Simulation summary

gas-phase reaction Si(NMe2)3(OtBu) → Si(NMe2)3 + OtBu; a collision-limit estimate on r2SCAN-D4//PBE0-D3(BJ) (remark: not checked against measurements); log10(k∞,max/s⁻¹) at 200 °C -30.8; log10(k∞,max/s⁻¹) at 300 °C -21.7; log10(k∞,max/s⁻¹) at 400 °C -15.4
AlOF in the amorphous phase, reaction Al* + NH3(g) → Al(NH3)* at a top Al atom (originally bonded to 4 F and 2 O), in a rebuilt form of the surface, 1.39 nm² cell; RPBE//r2SCAN+rVV10 (remark: not checked against measurements; a state may be metastable; one site of one small amorphous model); reaction energy of the ligand uptake step -0.51 eV